Formula, Symmetry, System, Functional, Result
NiS, "P3̄m1, no. 164", "neutral antisite S on the Ni sublattice, supercell of 36 atoms", PBE, mean radial displacement of the defect's first coordination shell (positive outward) 0.068 Å; displacement d_max of the most displaced host atom 0.094 Å
ordered Cd₀.₅Hg₀.₂₅Zn₀.₂₅Se, "P1, no. 1", "Al dopant on a Hg site, site fraction 1/4", PBE, ΔE_sub -0.8 eV